| crystal | symmetry | system | functional | remark | result |
|---|---|---|---|---|---|
| bare monoclinic ZrO2(-111) | - | O atom (in C12H10Co2O6; bonded to C, and to Zr of the surface; O-C 1.24 Å, O-surface Zr 2.22 Å) of reacted dicobalt hexacarbonyl tert-butylacetylene (rearranged), coverage 0.75 per nm² | PBEsol ΔSCF on r2SCAN+rVV10 geometries | not checked against measurements; other products may be lower | core-level O 1s binding-energy shift (relative to O bonded to C in gaseous CCTBA) -2.54 eV |
| bare cubic TaN(100), distorted | - | O atom (bonded to C; one of 2 alike) of intact adsorbed dicobalt hexacarbonyl tert-butylacetylene, coverage 0.65 per nm² | PBEsol ΔSCF on r2SCAN+rVV10 geometries | not checked against measurements; the thin slab distorts; the surface is metastable, as it has a lower form; a lower magnetic state wasn't used; partly dissociated, with a bond stretched by over 18%; the slab is probably too thin, so it may be 0.4 eV off; a charge-transfer final state, so the main line may lie higher | ΔE_B(O 1s) + Φ(adsorbate-free surface), relative to gaseous Co2(CO)6(HC≡CtBu), O bonded to C -3.40 eV |
| clean Ta(110) | - | O atom (bonded to 3 Ta of the surface) of reacted NO (split into N (on Ta) and O (on Ta)), surface coverage 0.81 nm⁻² | PBEsol ΔSCF on r2SCAN+rVV10 geometries | not checked against measurements; other products may be lower | shift in O 1s core ionisation energy (binding energy plus adsorbate-free surface work function) relative to oxygen attached to 2 H in H2O gas -4.22 eV |
| Al2O3 on SiO2 (both amorphous) | - | O atom (bonded to 1 Si at 1.68 Å and 2 Al at 1.89 to 1.97 Å; 2.3 Å from the defect's centre; 0.6 Å into the amorphous SiO2 from the interface) at an O vacancy with added H (charge -1; 1.4 Å into the amorphous Al2O3 from the interface) in a stack | r2SCAN ΔSCF on HSE06 geometries | atoms' shifts narrowly missed their lab check; one small model of the interface; includes a wider rearrangement of the stack | O 1s binding energy shift with respect to the same atom without the defect 1.37 eV |
| amorphous ternary oxide containing gallium and zinc in a mole ratio of 1 to 1 | - | O atom (of those within 4 Å) whose 1s level changes most at an O vacancy holding one H (charge +1) | r2SCAN ΔSCF | not checked against measurements; a learned potential made the glass; without the cell's charged background, about 0.2 eV higher per unit of positive charge; some sites include a lasting rearrangement of the glass | ΔBE(O 1s) vs. the defect-free film's O mean, avg. of the 4 sites bonded to 1 Ga + 2 Zn -0.12 eV |
| clean Si0.5Ge0.5(100)-p(2×2) with buckled dimers | - | O atom (in C4H10AlO; bonded to C and Al, and to Si of the surface) of reacted AlMe2(OiPr) (split into C4H10AlO (on Ge and Si) and CH3 (on Si)), surface coverage 0.82 nm⁻² | r2SCAN ΔSCF on r2SCAN+rVV10 geometries | not checked against measurements; one random arrangement of the alloy; other products may be lower | O 1s XPS chemical shift vs. the O atom bonded to C and Al in gas-phase dimethylaluminium isopropoxide (DMAI) 1.27 eV; initial-state part of the O 1s shift (relative to O bonded to C and Al in gaseous AlMe2(OiPr)) 3.47 eV; final-state (screening) part of the O 1s shift (relative to O bonded to C and Al in gaseous AlMe2(OiPr)) -2.20 eV |
| amorphous 3:1:1 indium-gallium-zinc oxide | - | O atom (neighbours Zn at 2.12 Å (which has 4 O), In at 2.12 Å (4 O), In at 2.14 Å (4 O), In at 2.18 Å (6 O); 1.92 Å from the defect) at an O vacancy holding one H (charge +1; as H on metal; the missing O was bonded to 3 In and 1 Zn; nearest metals In at 2.1 Å, In at 2.2 Å, Zn at 2.2 Å, In at 2.4 Å and Ga at 2.9 Å) | r2SCAN ΔSCF | not checked against measurements; a learned potential made the glass; without the cell's charged background, about 0.2 eV higher per unit of positive charge | O 1s binding energy relative to the average for oxygen in the defect-free film -0.05 eV |
| Al2O3 on InGa3Zn2O8 (both amorphous) | - | O atom (bonded to 2 Al at 1.74 to 1.82 Å and 1 Ga at 1.83 Å; 4.8 Å from the defect's centre; 0.2 Å into the amorphous Al2O3 from the interface) at an O vacancy (charge 0; 0.2 Å into the amorphous InGa3Zn2O8 from the interface) in a stack | HSE06 ΔSCF | atoms' shifts narrowly missed their lab check; one small model of the interface | O 1s binding energy shift with respect to the same atom without the defect 0.27 eV |
| amorphous InGaZnO4 of low density (5.53 g/cm³) | - | O atom (of those within 4 Å) whose 1s level changes most at an O vacancy holding one H (charge -1; with two electrons trapped on metals) | LAK ΔSCF on r2SCAN geometries | not checked against measurements; a learned potential made the glass; without the cell's charged background, about 0.2 eV higher per unit of positive charge; some sites may ionize in a larger cell; some sites aren't minima in HSE06; some sites include a lasting rearrangement of the glass; most sites are probably less stable than at charge +1 | O 1s XPS binding-energy shift from the element's mean in the defect-free film (29-site average) -0.31 eV; O 1s core-level binding energy shift relative to the O average in the defect-free film (minimum over 29 sites) -1.28 eV; shift in O 1s core-electron binding energy (ΔCEBE) from the O average of the film without defects, maximum of 29 sites 0.92 eV; ΔBE(O 1s) vs. the defect-free film's O mean, avg. of the 3 sites bonded to 2 In + 2 Zn -0.57 eV |
| amorphous 1:3:2 indium-gallium-zinc oxide | - | O atom (neighbours Ga at 1.86 Å (which has 4 O), Ga at 2.04 Å (5 O), Zn at 2.14 Å (5 O), In at 2.41 Å (6 O); 2.33 Å from the defect) at an O vacancy (charge +2; the missing O was bonded to 2 Ga and 1 Zn; nearest metals Ga at 2.0 Å, Zn at 2.2 Å, Ga at 2.2 Å, Ga at 2.9 Å and Ga at 2.9 Å) | r2SCAN ΔSCF | not checked against measurements; a learned potential made the glass; without the cell's charged background, about 0.2 eV higher per unit of positive charge | O 1s binding energy relative to the average for oxygen in the defect-free film 0.50 eV |
| amorphous 4:1:1 indium-gallium-zinc oxide | - | O atom (of a hydroxyl; neighbours Zn at 2.06 Å (which has 4 O), Zn at 2.15 Å (4 O), In at 2.25 Å (6 O); H at 0.973 Å; 0.97 Å from the defect) at interstitial H (charge +1; as a hydroxyl; nearest metals Zn at 2.4 Å, Zn at 2.5 Å, In at 2.6 Å, Ga at 2.6 Å and Ga at 2.8 Å) | LAK ΔSCF on r2SCAN geometries | a learned potential made the glass; without the cell's charged background, about 0.2 eV higher per unit of positive charge | O 1s binding energy relative to the average for oxygen in the defect-free film 2.12 eV |
| amorphous ternary oxide containing gallium and zinc in a mole ratio of 5 to 1 | - | O atom (neighbours Ga at 1.82 Å (which has 4 O), Zn at 1.95 Å (4 O), Ga at 2.01 Å (4 O); 2.88 Å from the defect) at an O vacancy (charge 0; the missing O was bonded to 3 Ga; nearest metals Ga at 1.5 Å, Ga at 1.5 Å, Ga at 2.0 Å, Ga at 3.2 Å and Zn at 3.3 Å) | LAK ΔSCF on r2SCAN geometries | not checked against measurements; a learned potential made the glass | O 1s binding energy relative to the average for oxygen in the defect-free film -0.86 eV |
| amorphous ternary oxide containing indium and zinc in a mole ratio of 1 to 1 | - | O atom (of a hydroxyl; neighbours In at 2.12 Å (which has 6 O), In at 2.18 Å (6 O); H at 1.007 Å; 1.01 Å from the defect) at interstitial H (charge -1; as a hydroxyl; nearest metals In at 2.5 Å, In at 2.7 Å, In at 2.8 Å, In at 2.8 Å and In at 3.1 Å) | r2SCAN ΔSCF | a learned potential made the glass; it may ionize in a larger cell; metals trap two of the electrons, and in HSE06 such forms are almost never as stable as charge +1; without the cell's charged background, about 0.2 eV higher per unit of positive charge | O 1s binding energy relative to the average for oxygen in the defect-free film 1.02 eV |
| Al2O3 on Ge(001) | - | O atom (bonded to 2 Al at 1.80 to 1.96 Å and 1 Ge at 1.89 Å; 2.1 Å from the defect's centre; 1.8 Å into the amorphous Al2O3 from the interface) at a Ge dangling bond (backed by three Ge) with added F (charge 0; 0.4 Å into the amorphous Al2O3 from the interface) in a stack | HSE06 ΔSCF | atoms' shifts narrowly missed their lab check; one small model of the interface; the defect has rebonded away from its first site | O 1s binding energy shift with respect to the same atom without the defect 0.15 eV |
| β-Ga2O3 | C2/m | Hf on Ga's site next to Li on Ga's site, charge -1, on the Ga site with 6 O at 1.94 to 2.07 Å, atom: O with 1 Ga at 1.81 Å, 1 Hf at 1.94 Å and 1 Li at 2.13 Å, 1.9 Å from the defect | HSE06 ΔSCF on r2SCAN geometries | such values missed their lab check | O 1s XPS chemical shift vs. the equivalent site in the defect-free crystal -0.75 eV; O 1s XPS chemical shift vs. the mean of all oxygen sites in the defect-free crystal -0.98 eV |
| amorphous HfO2 with 6.7 F per nm² | - | O atom (bonded to C; one of 5 alike) of intact adsorbed Mo(CO)6, coverage 0.84 per nm² | r2SCAN ΔSCF on r2SCAN+rVV10 geometries | not checked against measurements; one small patch, and a learned potential made the glass; the surface is metastable, as it has a lower form | shift in O 1s binding energy from O bonded to C in gaseous hexacarbonylmolybdenum 0.02 eV; initial-state part of the O 1s shift (relative to O bonded to C in gaseous hexacarbonylmolybdenum) 0.79 eV; final-state (screening) part of the O 1s shift (relative to O bonded to C in gaseous hexacarbonylmolybdenum) -0.77 eV |
| bixbyite In2O3 | - | Mo_{In}–V_{In} pair, charge 0, on the In site with 6 O at 2.18 Å and the In site with 6 O at 2.13 to 2.23 Å, atom: O with 1 Mo at 1.78 Å and 1 In at 2.29 Å, 1.8 Å from the defect | PBEsol ΔSCF on r2SCAN geometries | such values missed their lab check | ΔBE(O 1s) vs. defect-free bulk 0.82 eV |
| Al2O3 on Si(001) | - | O atom (bonded to 1 Si at 1.67 Å and 1 Al at 1.85 Å with an angle of 134°; 3.7 Å from the defect's centre; 0.2 Å into the amorphous Al2O3 from the interface) at interstitial H (charge -1; 0.9 Å into the Si from the interface) in a stack | PBEsol ΔSCF on HSE06 geometries | atoms' shifts narrowly missed their lab check; one small model of the interface | oxygen 1s binding energy minus its average over the interior of the amorphous Al2O3 lacking the defect -0.80 eV; initial-state O 1s CLS vs. the mean line of the defect-free a-Al2O3 interior 0.19 eV; core-hole screening part of the oxygen 1s XPS peak shift from the mean position inside the defect-free amorphous Al2O3 layer -0.99 eV |
| rock-salt MgO | - | Sc_{Mg}–V_{O} pair, charge +1, atom: O with 1 Sc at 2.10 Å and 5 Mg at 2.13 to 2.14 Å, 2.1 Å from the defect | HSE06 ΔSCF on r2SCAN geometries | such values missed their lab check | ΔBE(O 1s) vs. defect-free bulk 0.63 eV |
| HfO2 on InGaZn4O7 (both amorphous) | - | O atom (bonded to 2 Zn at 2.04 to 2.12 Å, 1 Hf at 2.06 Å and 1 In at 2.34 Å; 2.3 Å from the defect's centre; 1.0 Å into the amorphous InGaZn4O7 from the interface) at an O vacancy (charge 0; 0.6 Å into the amorphous InGaZn4O7 from the interface) in a stack | HSE06 ΔSCF | atoms' shifts narrowly missed their lab check; one small model of the interface | oxygen 1s binding energy minus its average over the interior of the amorphous InGaZn4O7 lacking the defect -0.74 eV |
| HfO2 on InGa3Zn2O8 (both amorphous) | - | O atom (bonded to 1 H at 0.98 Å and 2 Hf at 2.11 to 2.18 Å; bonded to the added H; 5.2 Å into the amorphous HfO2 from the interface) at interstitial H (charge +1; 5.7 Å into the amorphous HfO2 from the interface) in a stack | PBEsol ΔSCF on HSE06 geometries | atoms' shifts narrowly missed their lab check; one small model of the interface; includes a wider rearrangement of the stack | oxygen 1s binding energy minus its average over the interior of the amorphous HfO2 lacking the defect 1.40 eV; initial-state O 1s CLS vs. the mean line of the defect-free a-HfO2 interior 0.73 eV; core-hole screening part of the oxygen 1s XPS peak shift from the mean position inside the defect-free amorphous HfO2 layer 0.67 eV |
| amorphous ternary oxide containing indium and gallium in a mole ratio of 3 to 1 | - | O atom (neighbours Ga at 1.84 Å (which has 5 O), Ga at 2.01 Å (6 O), In at 2.14 Å (5 O), In at 2.33 Å (5 O); 2.84 Å from the defect) at an O vacancy holding one H (charge +1; as H on metal; the missing O was bonded to 4 In; nearest metals In at 2.2 Å, In at 2.4 Å, In at 2.6 Å, In at 2.7 Å and Ga at 2.9 Å) | r2SCAN ΔSCF | not checked against measurements; a learned potential made the glass; without the cell's charged background, about 0.2 eV higher per unit of positive charge | O 1s binding energy relative to the average for oxygen in the defect-free film 0.51 eV |
| amorphous 3:2:1 indium-gallium-zinc oxide | - | O atom (of those within 4 Å) whose 1s level changes most at an O vacancy holding two H (charge 0) | LAK ΔSCF on r2SCAN geometries | not checked against measurements; a learned potential made the glass; some sites include a lasting rearrangement of the glass | O 1s XPS binding-energy shift from the element's mean in the defect-free film (8-site average) -0.09 eV; O 1s core-level binding energy shift relative to the O average in the defect-free film (minimum over 8 sites) -0.91 eV; shift in O 1s core-electron binding energy (ΔCEBE) from the O average of the film without defects, maximum of 8 sites 1.03 eV; 1-sigma scatter of the oxygen 1s core-electron binding energy shift (ΔCEBE) across 8 sites 0.62 eV |
| amorphous 2:1:3 indium-gallium-zinc oxide | - | O atom (neighbours Ga at 1.84 Å (which has 4 O), Zn at 2.01 Å (3 O), Zn at 2.07 Å (4 O), In at 2.23 Å (6 O); 2.29 Å from the defect) at an O vacancy (charge +2; the missing O was bonded to 1 Ga and 2 Zn; nearest metals Zn at 2.0 Å, Ga at 2.4 Å, Zn at 2.7 Å, Zn at 2.8 Å and Ga at 3.3 Å) | HSE06 ΔSCF on r2SCAN geometries | not checked against measurements; a learned potential made the glass; includes a lasting rearrangement of the glass; without the cell's charged background, about 0.2 eV higher per unit of positive charge | O 1s binding energy relative to the average for oxygen in the defect-free film 0.49 eV |